According to OFR2, Ni substituting for Cd in zinc-blende CdS (F-43m) (1 in 16) (remark: doubtful: it includes the strain energy of another functional's geometry) has an energy of substitution of 1.66 eV.